Calculated properties

We ran transition-state theory on ωB97M-V//r²SCAN+rVV10 on the reaction OH* + EtSH → SEt* + H2O (EtSH = ethanethiol) on amorphous Al2O3 with 7.2 OH per nm² (1.11 nm² cell, gas at 10 Pa) (remark: r2SCAN+rVV10 missed its lab check on sticking probabilities; an unconfirmed saddle; one patch of a glass that a learned potential made; other bonds change too; the slab has a lower form; with estimated vibrations) and found that its log10 of the net rate per site in s⁻¹ at 150 °C, ignoring competing reactions is -9.2, its log10 of the net rate per site in s⁻¹ at 250 °C, ignoring competing reactions is -6.8, its log10 of the net rate per site in s⁻¹ at 350 °C, ignoring competing reactions is -5.2 and its log10 of the net rate per site in s⁻¹ at 450 °C, ignoring competing reactions is -4.1.

We ran HSE06 on charge-compensated Bi-doped tetragonal HfO2 (P42/nmc) with Bi on 12.5% of cation sites and vacancies on 3.12% of O sites (unstressed, disorder represented by a single Hf28Bi4O62 quasirandom cell) (remark: not checked against measurements; the tetragonal cell is distorted, and is tetragonal only on average) and found that its calculated energy gap (counting any defect levels) is 4.57 eV.

We ran LAK on r²SCAN geometries on an O atom (bonded to 3 Ga at 1.86 to 1.88 Å) in amorphous Ga2O3 (defect-free, quenched sample 3) (remark: such values missed their lab check; a learned potential made the glass) and found that its C_Q (e²qQ/h) of ¹⁷O is 6.04 MHz.

When Rh(111) with adsorbed SiN is calculated with rev-vdW-DF2 (remark: this method missed its lab check), the formation energy (gas-phase references: NH3, SiH4, H2) is -0.61 eV.

When a Zn atom (bonded to 4 O; 3.18 Å from the defect) at interstitial H (charge +1; as a hydroxyl; nearest metals In at 2.5 Å, Ga at 2.5 Å, Zn at 2.5 Å, In at 2.5 Å and In at 3.0 Å) in amorphous InGaZnO4 is calculated with HSE06 on r²SCAN geometries (remark: such values missed their lab check; a learned potential made the glass), the ⁶⁷Zn C_Q is 20.4 MHz.

We ran r²SCAN-D4//PBE0-D3(BJ) on the gas-phase reaction LaCp3(py) → LaCp3 + pyridine (py: pyridine) (remark: not checked against measurements) and found that its bond strength as the dissociation enthalpy at T = 298 K is 78.8 kJ/mol.

When antipolar orthorhombic (Pbca) HfO2 with Sb on 18.8% of the cation sites and compensating vacancies on 4.69% of the O sites (stress-free, one quasi-random Hf26Sb6O61 cell) is calculated with r2SCAN (remark: not checked against measurements; a more distorted form of the stress-free antipolar phase is lower), the pseudocubic short-axis length is 5.052 angstrom, the length of the middle pseudocubic axis is 5.138 angstrom and the pseudocubic long-axis length is 5.286 angstrom.

When the reaction HCl(g) → HCl(surface, split or whole) on hydroxylated α-cristobalite SiO2(101) (4.9 single silanols/nm²) after adsorption of 3.7 HCl/nm² (A = 1.63 nm² per surface cell) is calculated with HSE06//r²SCAN+rVV10 (remark: not checked against measurements), the integral reaction energy at this coverage, averaged from zero coverage is -0.34 eV and the mean ΔE_rxn from 2.5 nm⁻² up to this coverage is -0.26 eV.

We ran rev-vdW-DF2 on cyclo[C(CCH)CHCHCHCHCH] adsorbed on Mo(110) precovered with 10.7 O per nm² (lateral cell area: 1.12 nm²) (remark: the layer rearranges into a higher form than its reference, and a lower one may exist; the layer has a lower arrangement that the search missed) and found that its Bader charge on the adsorbate (net) is -0.80 e, its change in work function due to adsorption is -0.79 eV and its highest-frequency harmonic mode of the adsorbate is 3111 cm^-1.

When P on Se's site in wurtzite CdSe (P63mc) is calculated with HSE06 (remark: a lower state may be missing; a charge may not be stable; not checked against measurements), the luminescence band width at 300 K for capture of an electron by the defect with charge 0 is 0.31 eV.

We ran ωB97M-V//r²SCAN+rVV10 on H2 adsorbed on a full inhibitor layer of butanoic acid (bound by nPrCOOH + NH2* → C4H7O2* + NH3; 4.3 per nm²) on amorphous Si3N4 with 4.3 NH2 and 4.3 NH per nm² (1.16 nm² cell) (remark: r2SCAN+rVV10 missed its lab check on layers' densities and losses; one patch of a glass that a learned potential made; the slab has a lower form) and found that its molecular adsorption energy (negative if bound) is -0.10 eV.

We ran rev-vdW-DF2 on a 4-layer stack of GaSe in AbbA BccB AbbA BccB stacking (sites labeled bottom to top, uppercase for anions and lowercase for cations) (remark: not checked against measurements) and found that its average electrostatic potential at the atoms of layer 2 relative to those of layer 1 (layers numbered from the bottom) is -13.3 mV, its average electrostatic potential at the atoms of layer 3 relative to those of layer 2 (layers numbered from the bottom) is 26.5 mV and its average electrostatic potential at the atoms of layer 4 relative to those of layer 3 (layers numbered from the bottom) is -37.8 mV.